Computed values

| Formula | System | Functional | Remark | Result |
|---|---|---|---|---|
| polar orthorhombic (Pca21) HfO2 with Y on 6.25% of the cation sites and Ta on 6.25% of the cation sites | (001) film at 0% biaxial strain, one quasi-random Hf28Y2Ta2O64 cell, uniform polarization reversal through the tetragonal structure | HSE06 on r²SCAN+rVV10 geometries | not checked against measurements | barrier height for polarization switching 67.8 meV per formula unit |
| polar orthorhombic (Pca21) HfO2 with Y on 12.5% of the cation sites and compensating vacancies on 3.12% of the O sites | (111) film at -2% biaxial strain, one quasi-random Hf28Y4O62 cell, uniform polarization reversal with oxygen crossing the cation planes, through Pbcm | DFT (r2SCAN) | not checked against measurements | barrier height for polarization switching 187.6 meV per formula unit; end-point energy difference of the switching path (final minus initial) at fixed dopant arrangement 24.5 meV per formula unit; ferroelectric polarization P$_s$ along c, half of the total reversal 2P_s 75.5 μC/cm2 |
| polar orthorhombic (Pca21) ZrO2 with Mg on 3.12% of the cation sites and Nb on 6.25% of the cation sites | stress-free, one quasi-random Zr29Nb2MgO64 cell, uniform polarization reversal with oxygen crossing the cation planes, through Pbcm | DFT (PBEsol) | not checked against measurements | barrier height for polarization switching 128.9 meV per formula unit; end-point energy difference of the switching path (final minus initial) at fixed dopant arrangement -1.5 meV per formula unit; ferroelectric polarization P$_s$ along c, half of the total reversal 2P_s 67.1 μC/cm2 |
| w-Zn$_{0.67}$Mg$_{0.33}$O with 4.17% Si and 4.17% compensating vacancies on the cation sublattice | zero external stress, single Zn$_{28}$Mg$_{16}$Si$_2$O$_{48}$ SQS cell, lowest-lying free (unconstrained) switching path found, 48-f.u. cell | DFT (PBEsol) | not checked against measurements | barrier height for polarization switching 19.0 meV per formula unit |
| polar orthorhombic (Pca21) HfO2 with Y on 6.25% of the cation sites and compensating vacancies on 1.56% of the O sites | (111) film at -2% biaxial strain, one quasi-random Hf30Y2O63 cell, uniform polarization reversal with the polar and spacer layers swapping roles | DFT-LDA | not checked against measurements | barrier height for polarization switching 54.3 meV per formula unit; end-point energy difference of the switching path (final minus initial) at fixed dopant arrangement 19.8 meV per formula unit; ferroelectric polarization P$_s$ along c, half of the total reversal 2P_s 55.6 μC/cm2 |
| Pca2₁ ZrO$_2$ with Sc on 12.5% and Mo on 6.25% of the cation sites | fully relaxed, one Zr$_{26}$Sc$_4$Mo$_2$O$_{64}$ SQS, uniform shift-across (SA) switching path through Pbcm, O passing through the cation planes | DFT (r2SCAN) | not checked against measurements | barrier height for polarization switching 155.7 meV per formula unit; end-point energy difference of the switching path (final minus initial) at fixed dopant arrangement 0.9 meV per formula unit; ferroelectric polarization P$_s$ along c, half of the total reversal 2P_s 73.8 μC/cm2 |
| polar o-ZrO$_2$ co-doped with cation-site La (3.12%) and anion-site Cl (1.56%) | zero external stress, single Zr$_{31}$LaO$_{63}$Cl SQS cell, lowest-lying free (unconstrained) switching path found, 32-f.u. cell | DFT-LDA | not checked against measurements; the saddle is unconfirmed | barrier height for polarization switching 47.9 meV per formula unit |
| polar orthorhombic (Pca21) HfO2 with Nd on 6.25% of the cation sites and compensating vacancies on 1.56% of the O sites | (111) film at +2% biaxial strain, one quasi-random Hf30Nd2O63 cell, uniform polarization reversal with the polar and spacer layers swapping roles | DFT (PBEsol) | not checked against measurements; another path to the same state is lower | barrier height for polarization switching 64.0 meV per formula unit |